DFT results

## amorphous HfO2 film surface with an areal OH density of 6.7/nm², reaction O-H* + SiH3(nBu) → O-SiH2(nBu)* + H2 (SiH3(nBu) = butylsilane), A = 1.19 nm² per cell
optB88-vdW//r2SCAN+rVV10 results
remark: not checked against measurements; one patch of a glass that a learned potential made
ΔE_rxn (separated reactants → adsorbed products): -1.45 eV
ΔEr for non-interacting reactants going to non-interacting products: -1.36 eV
reaction energy including product desorption, relative to the separated reactants, with the surface annealed: -1.54 eV
by-product desorption energy: 0.10 eV

## amorphous SiO2 film surface with an areal OH density of 4.1/nm², reaction AlH3(NMe3) → AlH3* + NMe3 (AlH3(NMe3) = trihydrido(trimethylamine)aluminium) at a full inhibitor layer of (dimethylamino)trimethylsilane (bound by SiMe3(NMe2) + H* → SiC3H9* + C2H7N; 2.8 per nm²), A = 1.45 nm² per cell
HSE06-D3(BJ)//r2SCAN+rVV10 results
remark: not checked against measurements; one patch of a glass that a learned potential made; the slab has a lower form
ΔEr for non-interacting reactants going to non-interacting products: 0.61 eV